Simulation summary

Formula	Case	Theory	Remark	Permeation barrier (highest point on the lowest-barrier path through the glass, relative to the free gas) [eV]	Energy barrier for diffusion along the easiest path through the glass (highest point minus lowest-energy site) [eV]
BPSG dielectric containing three boron and two phosphorus atoms per 14 silicon atoms (represented by Si₂₈B₆P₄O₇₅)	one CO molecule, at the bottleneck of one simulation cell, in a ring of 5 Si, 1 B, 1 P and 7 O atoms, centered 2.03 Å from the nearest atom of the unperturbed glass, shortest contact C–O 2.41 Å	r2SCAN on r2SCAN+rVV10 geometries	not checked against measurements; the glass is a bond-switching model	0.96	0.97